Simulation summary

DFT (r2SCAN) gives orthorhombic OsRe3Si2Sr [Amm2, #38] a magnetic moment of 0.00 μB per atom.

HSE06+D3 predicts that rhombohedral Al2MgSe4 [R-3m, #166] has a magnetic moment of 0.00 μB per atom.